- methylated amorphous SiO2 (a model of SiOCH), with 2.8 Si-CH3 and 1.4 OH per nm², reaction O-H* + acetone → O-(acetone·H)*, 1.45 nm² cell, gas at 10 Pa: transition-state theory on optB88-vdW//r²SCAN+rVV10 (remark: r2SCAN+rVV10 missed its lab check on sticking probabilities; one patch of a glass that a learned potential made; the slab may have a lower form) Arrhenius activation energy of the surface reaction starting from the adsorbed state at 250 °C 1.77 eV, log10 of the forward rate constant from the adsorbed state (s⁻¹) at 250 °C -5.0, log kb (base 10, backward reaction, s⁻¹) at 250 °C 2.3, log10 of the one-way (forward) rate per site in s⁻¹ at 250 °C, with no reverse reaction -8.9
- clean Cu(111), reaction RuO4 → RuO3* + O* at a full inhibitor layer of 3-hexyne (bound by hexyne → C6H9* + ½ H2; 2.7 per nm²), less one molecule per cell,, A = 1.48 nm², P = 10 Pa: transition-state theory on r²SCAN+rVV10 (remark: not checked against measurements; with estimated vibrations) Arrhenius activation energy of the surface reaction starting from the adsorbed state at 250 °C 0.06 eV, log10(A / s⁻¹) for the reaction from the adsorbed state at 250 °C 13.2, log10 of the forward rate constant from the adsorbed state (s⁻¹) at 250 °C 12.6, log kb (base 10, backward reaction, s⁻¹) at 250 °C 11.7, log10 of the one-way (forward) rate per site in s⁻¹ at 250 °C, with no reverse reaction 4.3
- clean Mo(110), reaction Mo(CO)6 → Mo(CO)5* + CO* at a full inhibitor layer of 1-hexyne (bound by BuCCH → C6H9* + ½ H2; 5.9 per nm²), A = 1.54 nm², P = 10 Pa: transition-state theory on rev-vdW-DF2//r²SCAN+rVV10 (remark: not checked against measurements; from a constrained structure, not a true saddle; with estimated vibrations) Arrhenius activation energy of the surface reaction starting from the adsorbed state at 250 °C 5.75 eV, log10 of the forward rate constant from the adsorbed state (s⁻¹) at 250 °C -46.4, decadic logarithm of the reaction probability per incident molecule at 250 °C -61.3
- amorphous HfO2 with 6.7×10¹⁴ OH/cm², reaction C4H9S* + H2 → BuSH + H* at a full inhibitor layer of butanethiol (bound by BuSH + OH* → C4H9S* + H2O; 3.3 per nm²), A = 1.19 nm², P = 10 Pa: transition-state theory on HSE06-D3(BJ)//r²SCAN+rVV10 (remark: r2SCAN+rVV10 missed its lab check on layers' densities and losses; one patch of a glass that a learned potential made) Arrhenius activation energy of the surface reaction starting from the adsorbed state at 250 °C 1.80 eV, log10 of the forward rate constant from the adsorbed state (s⁻¹) at 250 °C -6.8, log kb (base 10, backward reaction, s⁻¹) at 250 °C 11.8, base-10 logarithm of the product desorption rate constant in s⁻¹ at 250 °C 12.1, decadic logarithm of the reaction probability per incident molecule at 250 °C -20.3
- clean Ru(0001), reaction HfCp(NMe2)3 → C11H22HfN3* + H* (by C-H scission; HfCp(NMe2)3 = (cyclopentadienyl)tris(dimethylamido)hafnium) at a full inhibitor layer of trimethoxy(propyl)silane (bound by Si(nPr)(OMe)3 → SiC6H15O3* + ½ H2; 1.9 per nm²), less one molecule per cell,, A = 1.57 nm², P = 10 Pa: transition-state theory on r²SCAN+rVV10 (remark: not checked against measurements; with estimated vibrations) Arrhenius activation energy of the surface reaction starting from the adsorbed state at 250 °C 0.64 eV, log10(A / s⁻¹) for the reaction from the adsorbed state at 250 °C 13.1, log10 of the forward rate constant from the adsorbed state (s⁻¹) at 250 °C 7.0, log kb (base 10, backward reaction, s⁻¹) at 250 °C 5.2, decadic logarithm of the reaction probability per incident molecule at 250 °C 0.0
- pristine (100) surface of TiN, reaction Zr(NMe2)4 → C8H23N4Zr* + H* (by C-H scission, on the surface's metal atoms; Zr(NMe2)4 = tetrakis(dimethylamido)zirconium), A = 1.16 nm², P = 10 Pa: transition-state theory on optB88-vdW//r²SCAN+rVV10 (remark: r2SCAN+rVV10 missed its lab check on sticking probabilities; crowded by its periodic images) Arrhenius activation energy of the surface reaction starting from the adsorbed state at 250 °C 0.82 eV, log10 of the forward rate constant from the adsorbed state (s⁻¹) at 250 °C 4.4, log kb (base 10, backward reaction, s⁻¹) at 250 °C 5.9, decadic logarithm of the reaction probability per incident molecule at 250 °C 0.0
- amorphous Si3N4 with 4.3 NH2 and 4.3 NH per 100 Å² of surface, reaction N-H* + MoO2Cl2 → N-MoO2Cl* + HCl at a full inhibitor layer of butanoic acid (bound by nPrCOOH + NH2* → C4H7O2* + NH3; 4.3 per nm²), less one molecule per cell,, A = 1.16 nm², P = 10 Pa: transition-state theory on optB88-vdW//r²SCAN+rVV10 (remark: not checked against measurements; its edge-sharing tetrahedra may be unusually reactive; one patch of a glass that a learned potential made; the slab has a lower form; with estimated vibrations) Arrhenius activation energy of the surface reaction starting from the adsorbed state at 400 °C 1.42 eV, log10 of the forward rate constant from the adsorbed state (s⁻¹) at 400 °C 2.6, log kb (base 10, backward reaction, s⁻¹) at 400 °C 10.6, decadic logarithm of the reaction probability per incident molecule at 400 °C -8.6
- amorphous Al2O3 with 7.2 OH per nm², reaction [C6H5S]* + Mo(CO)6 → [C6H5S]Mo(CO)5* + CO at a full inhibitor layer of benzenethiol (bound by PhSH + OH* → C6H5S* + H2O; 2.7 per nm²), 1.11 nm² cell, gas at 10 Pa: transition-state theory on optB88-vdW//r²SCAN+rVV10 (remark: not checked against measurements; from a constrained structure, not a true saddle; one patch of a glass that a learned potential made; the slab has a lower form; with estimated vibrations) Arrhenius activation energy of the surface reaction starting from the adsorbed state at 250 °C 1.35 eV, log10 of the forward rate constant from the adsorbed state (s⁻¹) at 250 °C -0.7, log kb (base 10, backward reaction, s⁻¹) at 250 °C 6.0, decadic logarithm of the reaction probability per incident molecule at 250 °C -7.9
- clean W(110), reaction Mo(C6H6)2 → C12H11Mo* + H* (by C-H scission) at a full inhibitor layer of acetylacetone (enol) (bound by Hacac → C5H7O2* + ½ H2; 2.7 per nm²), less one molecule per cell,, A = 1.48 nm², P = 10 Pa: transition-state theory on r²SCAN+rVV10 (remark: not checked against measurements; a spectator ligand has slipped on or left its metal; other bonds change too; with estimated vibrations) Arrhenius activation energy of the surface reaction starting from the adsorbed state at 250 °C 0.48 eV, log10(A / s⁻¹) for the reaction from the adsorbed state at 250 °C 13.1, log10 of the forward rate constant from the adsorbed state (s⁻¹) at 250 °C 8.5, log kb (base 10, backward reaction, s⁻¹) at 250 °C 3.6
- amorphous TiO2 with 4.1 OH per nm², reaction Ru(chd)(CO)3 → Ru(chd)(CO)2* + CO (Ru(chd)(CO)3 = tricarbonyl(1,3-cyclohexadiene)ruthenium), 1.46 nm² cell, gas at 10 Pa: transition-state theory on optB88-vdW//r²SCAN+rVV10 (remark: r2SCAN+rVV10 missed its lab check on sticking probabilities; a lower path may exist; one patch of a glass that a learned potential made) Arrhenius activation energy of the surface reaction starting from the adsorbed state at 250 °C 1.72 eV, log10 of the forward rate constant from the adsorbed state (s⁻¹) at 250 °C -3.4, log kb (base 10, backward reaction, s⁻¹) at 250 °C 8.6, decadic logarithm of the reaction probability per incident molecule at 250 °C -11.8
- native copper oxide modeled as Cu2O(100) with 5.6 bridging OH nm⁻², reaction O-H* + Ru(tmm)(CO)3 → O-Ru(CO)3(tmm·H)* (Ru(tmm)(CO)3 = tricarbonyl(trimethylenemethane)ruthenium) at a full inhibitor layer of (dimethylamino)trimethylsilane (bound by SiMe3(NMe2) + H* → SiC3H9* + C2H7N; 2.8 per nm²), less one molecule per cell,, A = 1.43 nm², P = 10 Pa: transition-state theory on HSE06-D3(BJ)//r²SCAN+rVV10 (remark: not checked against measurements; with estimated vibrations) Arrhenius activation energy of the surface reaction starting from the adsorbed state at 250 °C 1.44 eV, log10 of the forward rate constant from the adsorbed state (s⁻¹) at 250 °C -1.0, log kb (base 10, backward reaction, s⁻¹) at 250 °C 8.0, log10 of the one-way (forward) rate per site in s⁻¹ at 250 °C, with no reverse reaction -7.6
- Si0.5Ge0.5(100), with OH on each dimer's Si and H on its Ge, on alternate sides of the row, reaction BuSH → SBu* + H* (by S-H scission, opening one of the surface's Si-Ge bonds; BuSH = butanethiol), 1.22 nm² cell, gas at 10 Pa: transition-state theory on optB88-vdW//r²SCAN+rVV10 (remark: r2SCAN+rVV10 missed its lab check on sticking probabilities; one random arrangement of the alloy) Arrhenius activation energy of the surface reaction starting from the adsorbed state at 250 °C 1.13 eV, log10 of the forward rate constant from the adsorbed state (s⁻¹) at 250 °C 1.3, log kb (base 10, backward reaction, s⁻¹) at 250 °C 0.6, log10 of the one-way (forward) rate per site in s⁻¹ at 250 °C, with no reverse reaction -5.3